DFT results

Crystal  Symmetry  Method  Remark  Effective mass of electrons [m_e]
Hf2ZrS3Se3  R3  LDA  doubtful: the gap is so narrow that the bands may be inverted  0.46
NaAgF<sub>2</sub>  C2/m  r²SCAN  -  0.98